Computed values

Within r2SCAN with HSE06 band edges, the V_Ca defect in CaCN₂ (R3̄m) is found to have a no. of unpaired electrons for defect charge 0 of 0.00, a no. of unpaired electrons for defect charge -1 of 1 and a no. of unpaired electrons for defect charge -2 of 0.00.